DFT (PBE) predicts that CrHfSi (space group Pnma) has a modulus of rigidity of 96 GPa and a modulus of elasticity of 243 GPa.